Calculated properties

TiO(SeO4) [P21/c], gap: HSE06 by the Bethe-Salpeter equation (on r2SCAN's bands) → Bethe-Salpeter binding energy E_b of the first singlet exciton 1.908 eV, energy offset ΔE of the lowest optically bright exciton from the lowest singlet state 968 meV, energy spacing from the lowest singlet exciton (S_1) to the first nondark one 2 meV, total oscillator strength density of the lowest-lying bright exciton 0.35 per nm³, oscillator strength of the first bright exciton along its strongest polarization direction 1.0 per nm³, exciton singlet–triplet splitting 167.3 meV
tetragonal Ca3Cu2F4S2 [I4/mmm, no. 139] by the Bethe-Salpeter equation (on r2SCAN's bands) → Bethe-Salpeter binding energy E_b of the first singlet exciton 0.426 eV, energy offset ΔE of the lowest optically bright exciton from the lowest singlet state 0.000 meV, total oscillator strength density of the lowest-lying bright exciton 0.65 per nm³, exciton singlet–triplet splitting 41.2 meV
SO2 [Aea2] by the Bethe-Salpeter equation (on r2SCAN's bands) → Bethe-Salpeter binding energy E_b of the first singlet exciton 3.408 eV, energy offset ΔE of the lowest optically bright exciton from the lowest singlet state 0.000 meV, energy spacing from the lowest singlet exciton (S_1) to the first nondark one 0.000 meV, exciton singlet–triplet splitting 1164.5 meV
orthorhombic K2O2Zn [Ibam, no. 72] by the Bethe-Salpeter equation (on r2SCAN's bands) → Bethe-Salpeter binding energy E_b of the first singlet exciton 0.568 eV, energy offset ΔE of the lowest optically bright exciton from the lowest singlet state 0.000 meV, energy spacing from the lowest singlet exciton (S_1) to the first nondark one 0.000 meV, total oscillator strength density of the lowest-lying bright exciton 0.50 per nm³, oscillator strength of the first bright exciton along its strongest polarization direction 1.5 per nm³, exciton singlet–triplet splitting 184.3 meV